DFT results

WSnSe4 (P3m1) by r²SCAN+rVV10+SOC (remark: doubtful: it includes the strain energy of another functional's geometry) → ΔHf -0.3 eV per atom
Pb3ZrTi2O9 (P4mm, No. 99) by DFT-PBEsol (remark: doubtful: it includes the strain energy of another functional's geometry) → ΔHf -2.4 eV per atom